First-principles data

1. SrRhIrGa2 (I-4m2): r2SCAN EFG Vzz (Ir) 24.5 ×10²¹ V/m², η of the EFG at Ir 0.00, modulus of the iridium nuclear quadrupole coupling e²Qq/h 484 MHz, highest ν_NQR(Ir) 242 MHz
2. MgRh2IrO6 (R3): r2SCAN EFG Vzz (Ir) 31.7 ×10²¹ V/m², η of the EFG at Ir 0.00
3. Au3 Bi4 La3 (I-43d), gadolinium-for-lanthanum substitution, optimal growth conditions for forming the defect: r2SCAN+rVV10 with HSE06 band edges formation energy in the 0 charge state with the Fermi level at the valence band maximum 0.05 eV
4. TaP (001) on a RhSi (100) substrate: r2SCAN+rVV10 (remark: the work of separation and contact potential missed their lab checks) work of separation W_sep 2.99 J/m2, work function of TaP minus that of RhSi -0.15 eV
5. gurimite (barium orthovanadate), promethium-for-barium substitution, 6c position, (x, y, z) = (0, 0, 0.21), growth chemical potentials minimizing the defect's E_form: r2SCAN with HSE06 band edges formation energy in the +1 charge state with the Fermi level at the valence band maximum -2.74 eV, formation energy in the 0 charge state with the Fermi level at the valence band maximum 1.83 eV, formation energy in the -1 charge state with the Fermi level at the valence band maximum 7.28 eV
6. Au1 S6 Y3 (P-1): r2SCAN Y root mean square displacement (1D RMSD) at 298 K 0.100 Å, Au root mean square displacement (1D RMSD) at 298 K 0.081 Å, S root mean square displacement (1D RMSD) at 298 K 0.095 Å
7. 2H-WSe2 (P63/mmc), interstitial B, in the growth that favours it most: r2SCAN+rVV10 with HSE06 band edges (remark: further charges may be stable) E_form (EF at midgap) 3.16 eV
8. AlGaAs2 (001) covered by Nb: r2SCAN areal energy density of the interface 0.37 J/m2
9. aluminum monoxycarbide (I-42d): r2SCAN (remark: signs depend on the cell's orientation) r41^el 0.20 pm/V, r63^el 0.20 pm/V
10. Ac2 Pt1 Zn3 (Pmm2): r2SCAN energy width ΔE of the hyperbolic window 0.00 eV
11. Ba3 Fe2 Mo1 O9 (P-3m1): r2SCAN + SOC magnetocrystalline anisotropy K 0.055 MJ/m³, magnetocrystalline energy 0.034 meV per magnetic atom
12. In5 Ir2 Y1 (Immm): r2SCAN EFG Vzz (Ir) 17.5 ×10²¹ V/m², η of the EFG at Ir 0.33, modulus of the iridium nuclear quadrupole coupling e²Qq/h 345 MHz, highest ν_NQR(Ir) 176 MHz
13. Cu1 Sb1 Se3 Sn1 (P2_1/m): r2SCAN + SOC (remark: The undoped crystal's own electrons and holes change the coefficient by 10 μV/K or more up to 10¹⁹ per cm³ at 600 K and up to 10²⁰ at 900 K, and the second set's often at heavier doping and lower temperature too. Those values, of which some even have their sign reversed, hang on the gap, and on giving electrons and holes the same relaxation time. r2SCAN usually makes a gap too narrow. HSE06 gives these bands a gap of 0.66 eV) thermopower S (undoped, T = 300 K) -2 μV K⁻¹, thermopower S (undoped, T = 600 K) -9 μV K⁻¹, thermopower S (undoped, T = 900 K) -26 μV K⁻¹
14. In4 La15 Y1 (P4/mmm): r2SCAN EFG Vzz (Y) -2.01 ×10²¹ V/m², η of the EFG at Y 0.00
15. Fe1 Zn5 (Cm): r2SCAN + SOC magnetocrystalline anisotropy K 0.19 MJ/m³, magnetocrystalline energy 0.096 meV per magnetic atom, anisotropy field 1.4 T, magnetic hardness parameter κ 1.47, theoretical maximum energy product 22 kJ/m³
16. a-Ti0.8Si0.2O2–GaN interface: r2SCAN (remark: a learned potential made the glass) density of the insulating layer 2.712 g/cc, optical permittivity of the dielectric 3.551
17. Ca2Ni3IrSn4 (P-4m2), 193Ir Mössbauer spectrum: r2SCAN ΔEQ(Ir) -0.38 mm/s, EFG Vzz (Ir) -2.48 ×10²¹ V/m², η of the EFG at Ir 0.00
18. ordered InAs0.5P0.5 (P-4m2), indium vacancy: HSE06 (remark: further charges may be stable) transition level ε(+/3+) measured from the VBM 0.17 eV, transition level ε(+/3+) measured down from the CBM 0.72 eV, transition level ε(3-/+) measured from the VBM 0.88 eV, transition level ε(3-/+) measured down from the CBM 0.01 eV
19. Au6 Ba2 Ga1 Si1 (Fm-3m): r2SCAN EFG Vzz (Au) -31.7 ×10²¹ V/m², η of the EFG at Au 0.00, modulus of the gold nuclear quadrupole coupling e²Qq/h 419 MHz, highest ν_NQR(Au) 210 MHz
20. ordered Cd0.5Zn0.5Se (Cm): r2SCAN+rVV10 and r2SCAN hole-polaron mass m_pol 0.55 mₑ
21. Sr3CaHf4O12 (Pm), Fe on Hf's site, site 2c at 0.49 0.25 0.97, in the growth that favours it most: r2SCAN with HSE06 band edges E_form (EF at midgap) -0.02 eV
22. Ir1 Pt2 Sn3 Y3 (P-62m), iridium-193 Mössbauer spectra: r2SCAN ΔEQ(Ir) 0.54 mm/s, EFG Vzz (Ir) 3.49 ×10²¹ V/m², η of the EFG at Ir 0.00
23. Br6 In1 Mn1 Y1 (P-31c): r2SCAN + SOC Mn orbital moment for magnetization along the c axis 0.013 μ_B, m_orb(Mn) for M ∥ [1 −1 0] 0.012 μ_B
24. Cl6 Ir1 Sc1 (C2): r2SCAN+rVV10 modulus of the iridium nuclear quadrupole coupling e²Qq/h 28.4 MHz, highest ν_NQR(Ir) 14.7 MHz